Computed values

MgCdS2 in C2/m; r²SCAN; heat of formation -1.18 eV atom⁻¹
FeRhIr2 in C2/m; r²SCAN; magnitude of ms(Fe) with SOC 3.22 μB
Ta3Nb4Mo2 in C2/m; r²SCAN; partial DOS of Ta 5d states at EF per eV and Ta atom 0.88; partial DOS of Nb 4d states at EF per eV and Nb atom 1.06; partial DOS of Mo 4d states at EF per eV and Mo atom 0.68
InCr(BF4)F2 in P1; r²SCAN+U; NV (300 K) 8.7e+20 per cm³; spacing between the uppermost valence band and the next one of like spin 0.69 eV; E_VBM − E_VBM(opposite spin) 1.02 eV
Rb3Ag2CaBr9 in P-3m1; r²SCAN+rVV10; mean net atomic charge of Rb from Bader analysis 0.88 e; mean net atomic charge of Ag from Bader analysis 0.68 e; mean net atomic charge of Ca from Bader analysis 1.52 e; mean net atomic charge of Br from Bader analysis -0.61 e
Sc6IrZn5 in Cmmm; r²SCAN; mean net atomic charge of Sc from Bader analysis 1.49 e; mean net atomic charge of Ir from Bader analysis -2.56 e; mean net atomic charge of Zn from Bader analysis -1.27 e
Sr2AlIrO6 in Fm-3m; r²SCAN; 3p-projected electron count per Al site in the occupied bands 0.6; occupied Al 3p band center relative to the Fermi level -5.83 eV; 5d-projected electron count per Ir site in the occupied bands 6.4; occupied Ir 5d band center relative to the Fermi level -4.73 eV; 2p-projected electron count per O site in the occupied bands 5.1; occupied O 2p band center relative to the Fermi level -3.85 eV
CaLaPuO6 in P-31c; r²SCAN; m* of holes parallel to the (001) plane 6.9 m₀; c-axis hole effective mass 1.4 m₀